DFT results

| Formula | Space group | Case | Method | Remark | Result | measured |
|---|---|---|---|---|---|---|
| Bi4Te4SO | P2/m | - | SevenNet-l3i5+D3(BJ) (machine-learned potential) | - | Hill shear modulus 15.08 GPa; polycrystalline Young's modulus (Hill) 40.30 GPa; ω_max(Γ) of the simulation cell 198.5 cm-1; Hill-averaged Poisson ratio 0.337 | - |
| CaPtSn | P6̄2m | - | PBEsol | - | K_0 91 GPa | - |
| AlCoY₂ | P4/mmm | Ge_Al defect, site fraction 1/8 | r2SCAN | - | energy of substitution -0.72 eV | - |
| Au₂BaS₄Sn | C222₁ | vanadium on the tin site, site fraction 1/4 | HSE06 | - | theoretical largest spacing between adjacent energy levels near the Fermi level 1.467 eV; theoretical HOMO-LUMO gap 1.467 eV; total spin magnetic moment of the cell 1 μB; maximum atom-resolved spin moment 1.047 μB | - |
| BBa₂Pt₆Sb | R3̄m | Vac_Ba× defect, 30-atom supercell, elemental reference states | HSE06 | doubtful: it includes the strain energy of another functional's geometry | energy of formation 3.83 eV | - |
| S₂Sn(110) surface | I4̄2d | slab thickness = 10.1 Å | HSE06 | - | conduction band minimum below the vacuum level 4.60 eV | S2Sn (P-3m1): electron affinity = 4.16 eV (single crystal, 300 K, slight surface contamination, possible band bending, XPS and IPES) |
| La2Sn5 | P2/m | K substituting for La (12-fold site), 1 in 8 | r2SCAN | - | DOS near E_F (about ±0.4 eV) 0.451 states/eV per atom | - |
| Nb₅Te₄(110) surface | I4/m | slab thickness = 14.5 Å | PBEsol | - | DOS near E_F (about ±0.2 eV) 0.552 states/eV per atom | - |
| Cu₈Pt₃ | C2/m | - | r2SCAN | - | theoretical band-gap energy 0.00 eV | - |
| AlLuO₃ | Pm3̄m | - | MACE-MPA-0 (machine-learned potential) | - | average volume per atom 9.8 Å³ per atom | - |
| Bi₂InSr | P4/mmm | Vac_In× defect, 32 atoms per supercell | HSE06 | - | DOS near E_F (about ±0.4 eV) 0.417 states/eV per atom | - |
| CPbZr₂ | P6₃/mmc | - | HSE06 | - | theoretical band-gap energy 0.00 eV | - |
| In₂Pd₃Sb | - | thin (110)-oriented layer, ~12 Å thick, indexed on the ordered crystal's axes, outermost In replaced by Tl | MS-PBEl | - | electron work function 4.24 eV | - |
| ordered Cd₀.₅Zn₀.₅O | R3m | Zn_Cd× defect (site 2 of 2), 32 atoms per supercell | r2SCAN | - | mean outward displacement of first-shell atoms from the defect site -0.177 angstrom; largest displacement of a host atom 0.211 angstrom | - |
| Si₂TaZr₂ | P4/mbm | - | SevenNet-l3i5 (machine-learned potential) | - | Hill shear modulus 71.31 GPa; polycrystalline Young's modulus (Hill) 185.0 GPa; C11 241.1 GPa; C12 124.8 GPa; C13 106.6 GPa; C33 215.7 GPa | - |
| ScPtNiGa | P63mc | (11-20) surface, 10.4 Å film | HSE06 | - | theoretical band-gap energy 0.00 eV | - |